Simulation summary

orthorhombic Sc<sub>4</sub>Al<sub>3</sub>N<sub>7</sub> [#71] was studied in PBEsol, where its volume equals 10.0 Å³/atom.
Within vdW-DF-cx, NaTaS3 [R3c] is found to have a formation energy of -1.20 eV/atom.
Within PBE+D3(BJ), trigonal PbBi<sub>4</sub>Te<sub>7</sub> [#164] is found to have a formation energy of -0.26 eV/atom. In experiments on it, the formation enthalpy is -253 kJ/mol, or -0.2185 eV/atom (298 K).
Within Stillinger-Weber (force field), HgZnSe2 [P3m1] is found to have an elastic constant C44 of 18.33 GPa, a Poisson's ratio (Hill average) of 0.328, a longitudinal speed of sound in a polycrystal of 3.596 km/s, a transverse speed of sound in a polycrystal of 1.819 km/s and an elastic Debye temperature of 206.9 K.
Within rev-vdW-DF2, monoclinic ordered Sn<sub>0.25</sub>Ge<sub>0.75</sub>Te [#6] (biaxial ε<sub>∥</sub> = -3%, (001) plane) is found to have a volume of 27.6 Å³/atom.
Within r²SCAN+rVV10, cubic InAs [#205] is found to have a bulk modulus of 59 GPa. Measurements on InAs (4-coordinated, F-43m) find a bulk modulus of 59.2 GPa.
Within PBEsol, a two-dimensional (2D) nanosheet of Sb<sub>2</sub>STe<sub>2</sub> (ε<sub>biax</sub> = +2.25% in plane) is found to have an energy relative to the unstrained cell of 7.382 meV/atom and a mean in-plane stress, positive in tension of 1.739 N/m.
tetragonal ordered In<sub>0.5</sub>Al<sub>0.5</sub>Sb [#115] was studied in PET-MAD-S 1.6 (machine-learned potential), where its volume equals 32.1 Å³/atom.
orthorhombic HfSn<sub>3</sub>O<sub>8</sub> [#21] (fixed HfTi<sub>3</sub>O<sub>8</sub> cell) was studied in r2SCAN (remark: without LO-TO splitting), where its highest zone-center phonon equals 953 cm-1.
Al5P2As2Sb [R3m] was studied in MACE-MPA-0+D3(BJ) (machine-learned potential), where its formation energy equals -0.38 eV/atom.
monoclinic AgGaCl<sub>4</sub> [#12] was studied in MACE-MPA-0+D3(BJ) (machine-learned potential), where its volume equals 23.7 Å³/atom.
Within r2SCAN, monoclinic ordered AlP<sub>0.75</sub>Sb<sub>0.25</sub> [#8] is found to have a shortest distance from Sb to its first shell of neighbours of 2.581 Å and a longest distance from Sb to its first shell of neighbours of 2.630 Å.
tetragonal RuCoNi<sub>2</sub>Si<sub>8</sub> [#99] was studied in PBEsol, where its volume equals 13.3 Å³/atom.
Within AM05, ZrTiSiGe [Pm] (+1.5% biaxial strain in the (001) plane) is found to have a calculated band gap of 0.00 eV.
rhombohedral LaGaBi<sub>2</sub>O<sub>6</sub> [#146] was studied in r²SCAN+rVV10, where its volume equals 14.6 Å³/atom.
Within PET-OMat-S (machine-learned potential), KSnAsCl2 [P-6m2] is found to have an elastic constant C44 of 6.14 GPa.